| formula | case | theory | remark | result |
|---|---|---|---|---|
| gaseous PdCpF⁺ | doublet, cation of: (cyclopentadienyl)fluoropalladium | ωB97X-D3(BJ) | - | zero-point vibrational energy (ZPVE) 2.339 eV |
| gaseous Te(SH)2 | name: bis(sulfanyl)tellurium | ωB97X-D3(BJ) | - | zero-point vibrational energy (ZPVE) 0.535 eV; lowest harmonic vibrational wavenumber 137 cm^-1; largest harmonic wavenumber 2746 cm^-1 |
| gaseous BBr2 | name: boron dibromide | ωB97X-D3(BJ) | - | zero-point vibrational energy (ZPVE) 0.101 eV |
| gaseous Htriaz | name: 1,3-diisopropyltriazene | ωB97X-D3(BJ) | - | zero-point vibrational energy (ZPVE) 5.896 eV |
| gaseous Sb(OMe)⁻ | doublet, anion of: methoxoantimony | ωB97X-D3(BJ) | - | zero-point vibrational energy (ZPVE) 1.099 eV; lowest harmonic vibrational wavenumber 111 cm^-1; largest harmonic wavenumber 2994 cm^-1 |
| gaseous RuO2F2⁺ | doublet, cation of: difluorodioxoruthenium | ωB97X-D3(BJ) | - | zero-point vibrational energy (ZPVE) 0.314 eV; lowest harmonic vibrational wavenumber 192 cm^-1; largest harmonic wavenumber 1132 cm^-1 |
| gaseous Mo(allyl)(CO)2 | name: (allyl)dicarbonylmolybdenum | ωB97X-D3(BJ) | a ground state's spin is unsure | zero-point vibrational energy (ZPVE) 2.365 eV |
| gaseous CrO2Cl(NH2)⁺ | doublet, cation of: amidochlorodioxochromium | ωB97X-D3(BJ) | - | zero-point vibrational energy (ZPVE) 0.909 eV; lowest harmonic vibrational wavenumber 113 cm^-1; largest harmonic wavenumber 3542 cm^-1 |
| gaseous MoF4(OH)⁻ | triplet, anion of: tetrafluoro(hydroxo)molybdenum | ωB97X-D3(BJ) | - | zero-point vibrational energy (ZPVE) 0.600 eV; lowest harmonic vibrational wavenumber 133 cm^-1; largest harmonic wavenumber 3782 cm^-1 |
| gaseous InEt⁻ | doublet, anion of: ethylindium | ωB97X-D3(BJ) | more diffuse functions might bind the anion more | zero-point vibrational energy (ZPVE) 1.696 eV; lowest harmonic vibrational wavenumber 164 cm^-1; largest harmonic wavenumber 3081 cm^-1 |
| gaseous RuO2I⁺ | triplet, cation of: iododioxoruthenium | ωB97X-D3(BJ) | a ground state's spin is unsure | zero-point vibrational energy (ZPVE) 0.180 eV |
| gaseous BHFCl⁺ | doublet, cation of: chlorofluoroborane | ωB97X-D3(BJ) | - | zero-point vibrational energy (ZPVE) 0.363 eV |
| gaseous MoF3Cl3⁺ | doublet, cation of: trichlorotrifluoromolybdenum | ωB97X-D3(BJ) | - | zero-point vibrational energy (ZPVE) 0.318 eV; lowest harmonic vibrational wavenumber 55 cm^-1; largest harmonic wavenumber 785 cm^-1 |
| gaseous BMe2(CH2tBu) | name: dimethyl(neopentyl)borane | ωB97X-D3(BJ) | - | zero-point vibrational energy (ZPVE) 6.208 eV |
| gaseous MoCp2Me2 | name: bis(cyclopentadienyl)dimethylmolybdenum | ωB97X-D3(BJ) | - | zero-point vibrational energy (ZPVE) 6.726 eV |
| gaseous Ga(CF3)3⁻ | doublet, anion of: tris(trifluoromethyl)gallium | ωB97X-D3(BJ) | - | zero-point vibrational energy (ZPVE) 1.075 eV |